DFT results

Hf2Te5 [Pmma] | r²SCAN+rVV10 | E_f: -0.74 eV per atom
Ag2ZrGa [Pmma] | r²SCAN | E_f: -0.34 eV per atom